V_GaH_3 complex near the Al2SiO5/GaN(0001) interface, in the GaN, 3.5 Å away from interface 1 with Al2SiO5, gallium face (0001) | TASK (remark: one site in one model; shallow levels aren't counted; includes a wider rearrangement of the stack; its depth differs with its charge) | most stable defect charge state with the Fermi energy at the valence-band maximum of GaN 6 e | q(EF = E_CBM), GaN 0.00 e